Computed values

- Zr₄Co₇Si₆ (#229): r²SCAN shear modulus 125 GPa, Young's modulus 308 GPa, Poisson ratio 0.23, density 6.89 g/cm³, hydrostatic bulk modulus 189 GPa, universal anisotropy index 0.24
- TbSnGe (#63): r²SCAN shear modulus 45.4 GPa, Young's modulus 112 GPa, Poisson ratio 0.24, density 8.12 g/cm³, hydrostatic bulk modulus 68.8 GPa, universal anisotropy index 0.71
- LaRe₂Si₂ (#74): r²SCAN shear modulus 103 GPa, Young's modulus 252 GPa, Poisson ratio 0.22, density 10.2 g/cm³, hydrostatic bulk modulus 148 GPa, universal anisotropy index 0.13 [experiment: density = 10.42 g/cm³ (single crystal, X-ray density, X-ray diffraction)]
- Y₄N₂S₃ (#12): r²SCAN shear modulus 47.7 GPa, Young's modulus 120 GPa, Poisson ratio 0.26, density 4.17 g/cm³, hydrostatic bulk modulus 83.2 GPa, universal anisotropy index 0.44
- SrAl₂Ge₂O₈ (#147): r²SCAN shear modulus 37.4 GPa, Young's modulus 98.7 GPa, Poisson ratio 0.32, density 3.63 g/cm³, hydrostatic bulk modulus 90.2 GPa, universal anisotropy index 0.22
- CsVP2O7 (P21/c): r2SCAN+U shear modulus 43.5 GPa, Young's modulus 106 GPa, Poisson ratio 0.22, density 3.78 g/cm³, hydrostatic bulk modulus 62.8 GPa, universal anisotropy index 0.42
- RbGeBr₃ (#33): r2SCAN+rVV10 shear modulus 6.5 GPa, Young's modulus 16.8 GPa, Poisson ratio 0.29, density 3.90 g/cm³, hydrostatic bulk modulus 13.5 GPa, universal anisotropy index 1.3
- Ga₂AlSb₃ (#119): r2SCAN+rVV10 shear modulus 33.8 GPa, Young's modulus 84.6 GPa, Poisson ratio 0.25, density 5.13 g/cm³, hydrostatic bulk modulus 56.4 GPa, universal anisotropy index 0.43
- Ti₃TeO₈ (#1): r²SCAN shear modulus 13.8 GPa, Young's modulus 26.9 GPa, Poisson ratio -0.03, density 3.04 g/cm³, hydrostatic bulk modulus 7.5 GPa, universal anisotropy index 1.8
- Ca2RhPt3 (R-3m): r²SCAN shear modulus 70.3 GPa, Young's modulus 182 GPa, Poisson ratio 0.29, density 11.6 g/cm³, hydrostatic bulk modulus 148 GPa, universal anisotropy index 0.25
- Rb₂USi₄O₁₂ (#2): r²SCAN shear modulus 21.8 GPa, Young's modulus 54.0 GPa, Poisson ratio 0.24, density 3.97 g/cm³, hydrostatic bulk modulus 28.3 GPa, universal anisotropy index 2.5
- ZnRu₂O₆ (#136): r²SCAN shear modulus 78.7 GPa, Young's modulus 210 GPa, Poisson ratio 0.33, density 6.31 g/cm³, hydrostatic bulk modulus 207 GPa, universal anisotropy index 3.3
- C₈H₈N₂O₃ (#2): r2SCAN+rVV10 shear modulus 6.9 GPa, Young's modulus 18.2 GPa, Poisson ratio 0.32, density 1.57 g/cm³, hydrostatic bulk modulus 13.4 GPa, universal anisotropy index 6.6
- Sc6CuTe2 (P-62m): r²SCAN shear modulus 48.0 GPa, Young's modulus 119 GPa, Poisson ratio 0.24, density 4.95 g/cm³, hydrostatic bulk modulus 75.7 GPa, universal anisotropy index 0.17
- SbO(AsO₄) (#19): r²SCAN shear modulus 45.7 GPa, Young's modulus 112 GPa, Poisson ratio 0.22, density 4.61 g/cm³, hydrostatic bulk modulus 64.6 GPa, universal anisotropy index 1.5
- monoclinic CsHSO₄: r²SCAN shear modulus 7.1 GPa, Young's modulus 19.0 GPa, Poisson ratio 0.33, density 3.28 g/cm³, hydrostatic bulk modulus 17.6 GPa, universal anisotropy index 3.1 [experiment: density = 3.352 g/cm³ (289 K)]
- La₄ZnSi₃ (#25): r²SCAN shear modulus 37.4 GPa, Young's modulus 93.3 GPa, Poisson ratio 0.25, density 5.53 g/cm³, hydrostatic bulk modulus 61.9 GPa, universal anisotropy index 0.40
- Sr₃Ga₃Ge₂ (#63): r²SCAN shear modulus 32.0 GPa, Young's modulus 77.5 GPa, Poisson ratio 0.21, density 4.87 g/cm³, hydrostatic bulk modulus 44.4 GPa, universal anisotropy index 0.17
- Sc5Cr2C7 (Cmmm): r²SCAN shear modulus 104 GPa, Young's modulus 255 GPa, Poisson ratio 0.22, density 4.17 g/cm³, hydrostatic bulk modulus 154 GPa, universal anisotropy index 0.75
- GaS (#12): r2SCAN+rVV10 shear modulus 19.5 GPa, Young's modulus 48.4 GPa, Poisson ratio 0.24, density 3.88 g/cm³, hydrostatic bulk modulus 22.9 GPa, universal anisotropy index 4.5 [experiment: GaS (P63/mmc): bulk modulus = 37 GPa; GaS (hexagonal (lamellar), P63/mmc): density = 3.86 g/cm³]
- Mg₂OsH₆ (#225): r²SCAN shear modulus 58.9 GPa, Young's modulus 143 GPa, Poisson ratio 0.22, density 5.55 g/cm³, hydrostatic bulk modulus 83.7 GPa, universal anisotropy index 0.00
- TaNiPd₂ (#139): r²SCAN shear modulus 97.3 GPa, Young's modulus 256 GPa, Poisson ratio 0.32, density 13.2 g/cm³, hydrostatic bulk modulus 235 GPa, universal anisotropy index 0.76
- V₁₂AuSi₃ (#47): r²SCAN shear modulus 87.0 GPa, Young's modulus 225 GPa, Poisson ratio 0.29, density 7.01 g/cm³, hydrostatic bulk modulus 178 GPa, universal anisotropy index 0.04
- Mg5Pd4Ag (P4/mmm): r²SCAN shear modulus 27.5 GPa, Young's modulus 75.1 GPa, Poisson ratio 0.37, density 6.73 g/cm³, hydrostatic bulk modulus 93.9 GPa, universal anisotropy index 7.1